HSE06+D3 run on CuHg2GaTe4 in Pmn21, no. 31 finished: calculated smallest valence-to-conduction band separation at the same k-point = 0.81 eV, bandgap calculated with spin–orbit coupling (SOC) = 0.55 eV, density = 7.32 g/cm^3, formation energy with respect to competing phases = 15 meV/atom
DFT (r2SCAN) run on LaZr2N2 in Immm, no. 71 finished: modulus of rigidity = 89 GPa, E-modulus = 215 GPa
DFT (r2SCAN) run on Ti4MoRe5 in P4/mmm finished: incompressibility = 257 GPa
DD-RSH-CAM run on Ca3Ga2N4 in C2/c finished: calculated band gap energy Eg from DD-RSH-CAM = 3.59 eV
r²SCAN+rVV10 run on Y2Sc2O in P4/mmm, no. 123, (111) facet finished: surface energy γ = 1.36 J/m^2
hybrid DFT (HSE06) run on AgGaTeS in Cc, no. 9 finished: calculated bandgap energy = 1.63 eV
the study of adsorption in HSE06+D4 (starting from r²SCAN's structures) run on BaPr2PdO5 in P4/mbm, no. 127, (101) facet finished: hydrogen adsorption energy E_ads at the HSE06-D4 level = -1.211 eV
r²SCAN+U run on HfV2O6 in C2/m finished: max. atomic moment = 0.73 μ_B, saturation magnetization = 0.00 T, E(lowest non-FM order) − E(FM) = -1 meV per magnetic atom
hybrid DFT (HSE06) run on ordered BeGeAs1.5P0.5 in C2, no. 5 finished: calculated bandgap energy = 1.33 eV
a hydrogen-like model (on r²SCAN+rVV10's band mass) run on zinc blende GaSb, Li dopant on a Ga site (LiGa) (remark: a hydrogen-like estimate) finished: EA − E_VBM of the defect (DD-RSH-CAM) = 0.02 eV, deepest defect level from the nearest band edge (DD-RSH-CAM) = 0.06 eV
DFT (r2SCAN) run on Mn3Pd9Ga3Al in P4/mmm, no. 123 finished: modulus of rigidity = 51 GPa, E-modulus = 138 GPa
r²SCAN+rVV10 run on Na2Mg3F8 in C2/m, no. 12 finished: magnetization M = 0.00 μB per atom